crystal  method  remark  result
ZrSe2(0001) on top of InSb(110)  r2SCAN+rVV10  -  work of separation 0.230 J m⁻²; shortest film–substrate distance 3.28 Å; interfacial dipole 0.623 eV
cubic TaN(100) on top of Si(100)  r2SCAN+rVV10  this method failed a lab check: work of separation  work of separation 2.12 J m⁻²
Cu(111) on top of La2O2Te(101)  r2SCAN+rVV10  this method failed a lab check: work of separation  work of separation 0.850 J m⁻²
Cm AlGa3N4(010) [wurtzite (11-20)] on F-43m GaAs(110)  r2SCAN+rVV10  -  work of separation 1.08 J m⁻²; shortest film–substrate distance 1.94 Å; interfacial dipole -0.138 eV
MgSe2(110) on top of cubic HfO2(110)  r2SCAN+rVV10  -  work of separation 1.19 J m⁻²; shortest film–substrate distance 1.98 Å; interfacial dipole 1.51 eV
KNdS2(0001) on top of MgI2(0001)  r2SCAN+rVV10  -  work of separation 0.174 J m⁻²; shortest film–substrate distance 3.66 Å; interfacial dipole -0.339 eV
Pnma La2TiO5(001) on P-4m2 Ga2AsP(100) [zincblende (110)]  r2SCAN+rVV10  -  work of separation 1.38 J m⁻²; shortest film–substrate distance 1.87 Å; interfacial dipole -2.21 eV
Nb2AlC(0001) on top of Nb2GaC(0001)  r2SCAN+rVV10  -  work of separation 5.94 J m⁻²; shortest film–substrate distance 3.07 Å; work function difference (Nb2AlC minus Nb2GaC) 0.0274 eV
SnSe(010) [Cmcm] on top of hexagonal MoTe2(0001)  r2SCAN+rVV10  -  work of separation 0.428 J m⁻²; shortest film–substrate distance 3.65 Å; interfacial dipole -0.0270 eV
P63/mmc Mg(10-10) on I222 Ag2BaSnS4(010)  r2SCAN+rVV10  this method failed a lab check: work of separation  work of separation 1.14 J m⁻²
Zr2Si(101) on top of Ti2AlN(0001)  r2SCAN+rVV10  -  work of separation 3.71 J m⁻²; shortest film–substrate distance 2.56 Å; work function difference (Zr2Si minus Ti2AlN) -1.61 eV
I-4 Zr3Te(110) on Pnma PdSi(111)  r2SCAN+rVV10  -  work of separation 4.36 J m⁻²; shortest film–substrate distance 2.60 Å; work function difference (Zr3Te minus PdSi) -1.27 eV
Ni(100) on top of Th(100)  r2SCAN+rVV10  -  work of separation 4.22 J m⁻²; shortest film–substrate distance 2.71 Å; work function difference (Ni minus Th) 1.46 eV
P63/mmc V2AlC(0001) on Pnma Ca2SiO4(100), fit 2  r2SCAN+rVV10  this method failed a lab check: work of separation  work of separation 0.899 J m⁻²
BeAl2O4(101) on top of MgAl2O4(111)  r2SCAN+rVV10  -  work of separation 3.43 J m⁻²; shortest film–substrate distance 1.61 Å; interfacial dipole 2.72 eV
Ca3SnO(110) on top of GaAs(110)  r2SCAN+rVV10  -  work of separation 1.03 J m⁻²; shortest film–substrate distance 2.78 Å; interfacial dipole -1.99 eV
HfB2(0001) on top of cubic TaN(100)  r2SCAN+rVV10  -  work of separation 4.61 J m⁻²; shortest film–substrate distance 2.12 Å; work function difference (HfB2 minus TaN) 1.71 eV
InP(110) on top of Cs2ZrCl6(110)  r2SCAN+rVV10  -  work of separation 0.134 J m⁻²; shortest film–substrate distance 2.92 Å; interfacial dipole 0.518 eV
Pd(111) on top of GaPO4(10-10), coincidence cell 2  r2SCAN+rVV10  this method failed a lab check: work of separation  work of separation 0.620 J m⁻²
I4/mcm Pt3Ge(211) on P4/mmm BaNb4O6(100)  r2SCAN+rVV10  -  work of separation 3.35 J m⁻²; shortest film–substrate distance 2.51 Å; work function difference (Pt3Ge minus BaNb4O6) 1.91 eV
Bi(01-12) on top of Ba3V2O8(0001)  r2SCAN+rVV10  this method failed a lab check: work of separation  work of separation 0.331 J m⁻²
Be(0001) on top of cubic TaN(100)  r2SCAN+rVV10  -  work of separation 2.43 J m⁻²; shortest film–substrate distance 1.80 Å; work function difference (Be minus TaN) 2.25 eV
PtSe2(0001) on top of V2AlC(0001)  r2SCAN+rVV10  -  work of separation 2.60 J m⁻²; shortest film–substrate distance 2.37 Å; work function difference (PtSe2 minus V2AlC) 0.0892 eV
4H SiC(11-20) on top of Ge2ON2(110)  r2SCAN+rVV10  -  work of separation 3.21 J m⁻²; shortest film–substrate distance 1.80 Å; interfacial dipole 0.830 eV
hexagonal NbN(10-10) on top of AgIn5Se8(001)  r2SCAN+rVV10  this method failed a lab check: work of separation  work of separation 0.458 J m⁻²
Fm-3m SrS(100) on P4/nmm BiOF(001)  r2SCAN+rVV10  -  work of separation 0.538 J m⁻²; shortest film–substrate distance 2.56 Å; interfacial dipole 0.0392 eV
monoclinic Al2O3(100) on top of CuScO2(11-22), coincidence cell 2  r2SCAN+rVV10  -  work of separation 1.37 J m⁻²; shortest film–substrate distance 1.82 Å; interfacial dipole 0.261 eV
MnSe(100) on top of GaAs(100)  r2SCAN+rVV10  -  work of separation 1.12 J m⁻²; shortest film–substrate distance 2.65 Å; interfacial dipole -0.474 eV
KTaO3(110) on top of GaAs(110)  r2SCAN+rVV10  -  work of separation 0.977 J m⁻²; shortest film–substrate distance 1.99 Å; interfacial dipole -1.25 eV
R-3 ZnGeO3(0001) on P63/mmc WSe2(0001)  r2SCAN+rVV10  -  work of separation 0.468 J m⁻²; shortest film–substrate distance 2.86 Å; interfacial dipole 0.442 eV
Sb(0001) on CaF2(111) (fluorite structure)  r2SCAN+rVV10  this method failed a lab check: a work of adhesion's change between two substrates  work of separation 0.200 J m⁻²; min(W_sep, 2γ_metal) 0.205 J m⁻²; wetting angle θ 109 °
Fm-3m Cu(111) on Pbcm CaNb2O4(011)  r2SCAN+rVV10  this method failed a lab check: work of separation  work of separation 1.73 J m⁻²